When Tl$_4$GeO$_4$ (space group P$\bar{4}$2$_1$c) is calculated with r²SCAN, the average volume per atom is 20.9 Å³ per atom.
We ran r²SCAN on Hg$_3$Te$_2$I$_2$ (space group C2) and found that its enthalpy of formation is -0.32 eV per atom.
We ran r2SCAN+rVV10 on Y2NiTe6 (space group Amm2) and found that its total magnetic moment per atom is 0.00 Bohr magnetons per atom.
When Li2ThN2 (space group P-3m1) (temperature: 300, carriers: holes, doping: 19) is calculated with AMSET in r2SCAN with spin-orbit coupling, the hole mobility at 300 K (AMSET) is 53 cm²/(V s), the Seebeck coefficient calculated with AMSET at 300 K and a hole concentration of 10¹⁹ cm⁻³ is 307 uV/K and the AMSET power factor S²σ at optimal hole doping at 300 K is 24.9 μW/(cm K²).